Simulation summary

| Formula | Space group | System | Method | Result |
|---|---|---|---|---|
| HoNi4Au | F-43m | Lu substituting for Ho, 1 in 4 | mTASK | density of states within about 0.4 eV of the Fermi level 0.827 states/eV per atom; spin polarisation near the Fermi level -62.62 %; net spin moment of the cell 17.71 μB; largest spin moment on one atom 3.830 μB |
| Sc3AlAs4S16 | I-4 | - | r2SCAN+D3(BJ)-ATM | volume 25.0 Å³ per atom |